Simulation summary

Task: estimate the DD-RSH-CAM result for a Rh atom occupying a W lattice site in 2H-WSe<sub>2</sub>.
Answer: minimum Rh–Se interatomic distance in charge state -2 2.39 Å and magnitude of the Rh displacement from its lattice site for defect charge -2 0.66 Å